Sn-substituted Pca2₁ Hf0.5Zr0.5O2, 18.8% of cation sites, 0 GPa, Hf13Zr13Sn6O64 quasirandom supercell, single configuration
functional: DFT (LDA)
remark: not checked against measurements
unit-cell parameter a: 5.214 Å
b-axis length: 4.992 Å
cell parameter c: 5.024 Å